Compound	Symmetry	Case	Method	Remark	Result
gaseous iBu	-	name: isobutyl radical	G0W0@ωB97X-D3(BJ)//ωB97X-D3(BJ)	not checked against measurements	BE of occupied level 13 (levels counted from the highest, degeneracies grouped) 22.3 eV; BE of occupied level 14 (levels counted from the highest, degeneracies grouped) 25.5 eV
α-aluminum oxide	-	substitutional Zr impurity at the Al site complexed with a substitutional F impurity at the O site, charge -1, spin 1/2, about C1 symmetry, nucleus: F with 1 Al at 1.73 Å and 1 Zr at 2.11 Å, part of the defect, 2.11 Å from the atom with the most spin	PBEsol on HSE06 geometries	in a test radical the isotropic part was over 25% off the all-electron value	isotropic ¹⁹F hyperfine coupling constant 21.5 MHz; ¹⁹F axial hyperfine parameter (A∥ − a_iso)/2 64.0 MHz
the reaction IrCl(CO)3* → Ir(CO)3* + Cl* on Ir(111) precovered with 3.9 C2H5 per nm²	-	1.03 nm² cell	harmonic transition-state theory on optB88-vdW//rev-vdW-DF2	the same calculation in rev-vdW-DF2 missed its lab check on clean surfaces' barriers; the layer rearranges into a higher form than its reference, and a lower one may exist; an adsorbed state may be short-lived; it may split as it lands; the saddle has no imaginary mode on a rigid slab; may be too fast, as any rise to the separated fragments isn't counted	200 °C forward rate constant, log10(k/s⁻¹) 9.3; 300 °C forward rate constant, log10(k/s⁻¹) 9.9; 400 °C forward rate constant, log10(k/s⁻¹) 10.2
monoclinic ZrO2(-111), initially bare, with O replaced by 2 F at 10.5 per nm²	-	recoil ejection of ZrF from the surface, 19.78 eV outward normal kick, whole ZrF moiety with shared ligands, anchored by 3 Zr-O, 4 Zr-F and 1 F-Zr bonds, Zr 4.33 Å below the highest atom, 1.33 nm² cell, 0 K, 1 trajectory	r²SCAN molecular dynamics	may be off, as the trajectory didn't conserve energy well	net potential-energy increase ΔE_p after 9.06 fs 2.23 eV; net potential-energy increase ΔE_p after 19.05 fs 4.82 eV; net potential-energy increase ΔE_p after 30.03 fs 6.32 eV; net potential-energy increase ΔE_p after 41.61 fs 7.88 eV; net potential-energy increase ΔE_p after 54.76 fs 8.86 eV; net potential-energy increase ΔE_p after 68.85 fs 9.07 eV
slab model of the antipolar orthorhombic Pbca ZrO2 (001) surface (free-standing, 6 cation layers)	-	Y in the cation layer nearest the surface, 2 Y-for-Zr substitution and 1 missing O per 53 Å² cell, nothing adsorbed, axes of the 10.1 × 5.3 × 5.1 Å cell	PBEsol on r²SCAN+rVV10 geometries	not checked against measurements; includes a lasting rearrangement of the host	dissolution energy of bixbyite Y2O3 with displaced host cations forming monoclinic ZrO2 -0.245 eV per Y; dopant-induced shift in the vacuum-level step ΔE_vac (dopant side minus far side) -0.02 eV
amorphous Ga-Zn oxide (Ga:Zn = 5:1)	-	O atom (bonded to 3 Ga; to 2 Ga without the defect; 3.96 Å from the defect) at interstitial H (charge -1; as a hydroxyl; nearest metals Ga at 2.2 Å, Zn at 2.5 Å, Ga at 2.5 Å, Ga at 2.7 Å and Ga at 3.1 Å)	r2SCAN	not checked against measurements; a learned potential made the glass; metals trap two of the electrons; includes a lasting rearrangement of the glass; without the cell's charged background, about 0.2 eV higher per unit of positive charge; with the core hole its sign may differ	ΔE_B(O 1s, initial state) with respect to the pristine-film O average -0.70 eV; O 1s binding energy shift without final-state effects, relative to the same atom in the absence of the defect 0.80 eV
α-cristobalite SiO2(101) surface with 4.9 single silanol groups/nm²	-	reaction O-Zr(NMe2)(OH)2* + H2O → O-Zr(OH)3* + HNMe2 (co-reactant's ligand exchange; following O-H* + Zr(NMe2)4 → O-Zr(NMe2)3* + HNMe2 and then O-Zr(NMe2)3* + H2O → O-Zr(NMe2)2(OH)* + HNMe2 and then O-Zr(NMe2)2(OH)* + H2O → O-Zr(NMe2)(OH)2* + HNMe2; the grafted Zr is bonded to one O and one OH of the surface), A_cell = 1.63 nm²	rev-vdW-DF2//r²SCAN+rVV10	not checked against measurements	binding energy of the reactant to the surface (negative if bound) -0.81 eV; overall reaction energy ΔE (isolated reactants → isolated products) -0.51 eV; net energy change for adsorption plus surface reaction, starting from separated reactants and excluding product desorption -1.48 eV; desorption energy E_des of the gaseous product 0.97 eV
ZrO2/SiO2 on Si(001)	-	Si atom (bonded to 3 O at 1.62 to 1.66 Å and 1 Si at 2.51 Å; 1.2 Å from the defect's centre; 2.5 Å into the amorphous SiO2 from the Si/SiO2 interface at the channel's upper face) at an O vacancy (charge 0; 2.2 Å into the amorphous SiO2 from the Si/SiO2 interface at the channel's upper face) in a stack	HSE06 ΔSCF	atoms' shifts narrowly missed their lab check; one small model of the interface; the frozen core made Si's shifts 12% too large in test molecules	XPS binding-energy shift of Si 2p from the same atom's defect-free value -0.68 eV
elementary step CH3OH* + O* ⟶ CH3O* + OH* on O-precovered Ru(0001) at 9.8 O per nm²	-	slab cell with a surface area of 1.02 nm²	harmonic transition-state theory on optB88-vdW//rev-vdW-DF2	the same calculation in rev-vdW-DF2 missed its lab check on clean surfaces' barriers	common logarithm of the rate constant of the forward reaction in s⁻¹ per site, at 200 °C and unit coverages 9.7; common logarithm of the rate constant of the forward reaction in s⁻¹ per site, at 300 °C and unit coverages 10.2; common logarithm of the rate constant of the forward reaction in s⁻¹ per site, at 400 °C and unit coverages 10.6; base-10 logarithm of the per-site reverse rate constant in s⁻¹ at 300 °C and unit coverages 12.1
InAl3P4	P-43m	Ru on Al's site, an ordered alloy	DD-RSH-CAM	less sure for a partly filled d or f shell; a charge may not be stable	trap level E_t − E_v (−1/−2) 2.25 eV; trap depth E_c − E_t (−1/−2) 0.30 eV
Si(100)-(2×1), with one H on each dimer atom	-	reaction Si-H* + Y(MeCp)3 → Si-Y(MeCp)2* + MeCpH (ligand exchange on a hydrogen-ended surface), 1.18 nm² cell	rev-vdW-DF2//r²SCAN+rVV10	not checked against measurements	binding energy of the reactant to the surface (negative if bound) -0.64 eV; overall reaction energy ΔE (isolated reactants → isolated products) 0.73 eV; energy of the separated products relative to the separated reactants for the best site identified 0.34 eV; net energy change for adsorption plus surface reaction, starting from separated reactants and excluding product desorption 0.33 eV; desorption energy E_des of the gaseous product 0.40 eV
tetragonal (P42/nmc) Hf0.75Zr0.25O2 doped with 6.25 at.% Ti (cation basis)	-	σ = 0, single SQS configuration, Hf23Zr7Ti2O64	r2SCAN	not checked against measurements	shortest pseudocubic lattice parameter 5.062 angstrom; length of the middle pseudocubic axis 5.065 angstrom; length of the longest pseudocubic cell edge 5.220 angstrom
bare (0001) β-Si3N4	-	surface Si atom (bonded to 3 N, and to C of the adsorbate; 0.2 Å below the adsorbate-free surface's top heavy atom) beside reacted Ta(NMe2)5 (split into C8H23N4Ta (on N and Si), H (on N) and C2H6N (on Si)), adsorption density 0.67 nm⁻²	r²SCAN on r²SCAN+rVV10 geometries	the surface is metastable, as it has a lower form; other products may be lower	initial-state Bader charge of Si (no core hole) 2.99 e; Bader atomic charge q(Si) in the core-hole final state, hole charge counted 2.68 e
H-terminated 3C-SiC(001)-(2×1)	-	reaction Al(CH3)3(g) + H* → Al(CH3)2* + CH4(g) (exchange with a surface group; the two bonds swap partners) at a surface Si atom, in-plane supercell area 1.52 nm²	transition-state theory on r²SCAN+rVV10	not checked against measurements	log₁₀ of the first-order rate constant for reaction from the adsorbed state, in s⁻¹, at 1100 °C 8.2; log₁₀ of the first-order rate constant for reaction from the adsorbed state, in s⁻¹, at 1350 °C 8.9
amorphous 1:3:2 indium-gallium-zinc oxide	-	Ga atom (bonded to 4 O; 3.96 Å from the defect) at interstitial H (charge +1; as a hydroxyl; nearest metals Zn at 2.4 Å, In at 2.5 Å, Zn at 2.6 Å, Ga at 2.8 Å and Zn at 3.5 Å)	HSE06 on r²SCAN geometries	such values missed their lab check; a learned potential made the glass	⁷¹Ga quadrupole coupling constant (C_Q) 16.5 MHz
gaseous c-C2H4O	-	name: ethylene oxide	binary-encounter-Bethe (BEB) theory on Hartree-Fock orbitals with an ωB97M-V threshold	not checked against measurements	total ionisation cross section σ_ion for 12 eV electrons 0.109 Å²; total ionisation cross section σ_ion for 15 eV electrons 0.540 Å²; total ionisation cross section σ_ion for 20 eV electrons 1.69 Å²